DFT results

Within SevenNet-0 (machine-learned potential), NiFeP [No. 189] is found to have a lowest optical phonon frequency at Γ (imaginary shown as negative) of 58.36 cm^-1.
AgCuFr2O4 [No. 38] (uniaxial strain ∥ [100]: +1%) was studied in r2SCAN meta-GGA, where its energy difference ΔE with respect to the unstrained lattice equals 0.963 meV/atom and its tension-positive uniaxial stress equals 1.258 GPa.
Within DFT-LDA, In2Sr2Si2PN5 [No. 1] (remark: doubtful) is found to have a directionally averaged hole effective mass (harmonic mean) of 1.789 m0.
Within r2SCAN meta-GGA, dilithium hexafluorozirconate (Li2ZrF6) [No. 162] is found to have a volumetric mass density of 3.692 g/cm3, a mean nearest-neighbour (NN) spacing of 2.007 Å, a cell parameter a of 4.951 Å, a c of 4.641 Å and a mean Zr-site bond distance (CN = 6) of 2.024 Å. In experiments on it, a = 4.98, c = 4.66 Å.
Within DD-RSH-CAM+SOC, ZnCd3Te3S [No. 25] is found to have a calculated min. direct gap of 1.387 eV.
Within PET-MAD-S 1.6 (machine-learned potential), HfO2 [P42/nmc] is found to have a lowest optical phonon frequency at Γ (imaginary shown as negative) of 56.98 cm^-1.
Within HSE12, MoPt2-type Pt2W is found to have a cell volume per atom of 15.0 Å³ per atom.
lanthanum fluoroselenide (LaSeF) [No. 166] (lattice parameters set to LaSF values) was studied in DFT (PBEsol), where its mean high-frequency relative permittivity equals 5.641, its static refractive index n(0) averaged over directions equals 2.375 and its Δn (n_e − n_o) equals 0.061.